DFT results

Formula; Symmetry; Theory; Result
BiSSbSe2; Cm; rev-vdW-DF2; mean interatomic distance between selenium and its 3 nearest neighbouring atoms 2.927 Å
Al6Se3Te5; Pm; rev-vdW-DF2; "mean interatomic distance between selenium and its 3 nearest neighbouring atoms 2.605 Å; mean interatomic distance between tellurium and its 3 nearest neighbouring atoms 2.721 Å"
Nb4S4Se3Te; Pm; rVV10; "mean interatomic distance between selenium and its 3 nearest neighbouring atoms 2.622 Å; mean interatomic distance between tellurium and its 3 nearest neighbouring atoms 2.854 Å"
K2Rh2S3Se; Cm; HSE; "mean interatomic distance between selenium and its 3 nearest neighbouring atoms 2.482 Å; mean interatomic distance between sulfur and its 3 nearest neighbouring atoms 2.413 Å"